Simulation summary

Crystal	Symmetry	Method	Remark	Result
Bi4Mg2CaSrCs4	P1	LDA	doubtful: it includes the strain energy of another functional's geometry	energy relative to the I-42m order 8.572 meV/atom
intermetallic Cu3Ga2Sn	Amm2	r²SCAN	-	volume 15.5 Å³/atom